SCAN predicts that PbSiGe10 [P1] has an energy of mixing from PbGe5 and SiGe5 in the P21 structure of 16.42 meV/atom.